Calculated properties

Calculations on interstitial H near the interface of Al2O3 on cation-terminated In0.5Ga0.5As(001) (0.1 Å into the amorphous Al2O3 from interface 1, the upper cation-terminated (001) face of In0.5Ga0.5As against Al2O3, bonded to 1 O at charge +1, bonded to 1 O at charge -1) with hybrid DFT (HSE06) (remark: one site in one model; one charge is only metastable; the H stays a proton, with its electrons on the stack's own atoms; its depth differs with its charge; this method missed its lab check; includes rebonding) yield a Franck–Condon (vertical) charge transition level, 0 → +1, above the In<sub>0.5</sub>Ga<sub>0.5</sub>As valence band edge of 0.25 eV, a structural relaxation energy after vertical charging, q = 0 to q = +1 of 1.07 eV and a mass-weighted displacement ΔQ between charge states +1 and 0 of 12.7 amu^½ Å.